Simulation summary

hafnon (hafnium silicate), P on the Si site neighboring Y on the Hf site (P_Si–Y_Hf), charge 0, C2v symmetry, local vibrational mode: the only one by r2SCAN meta-GGA (remark: its lab check passed, but had no case like this; may lie within the host's longitudinal optical band) => harmonic vibrational frequency 1137 cm^-1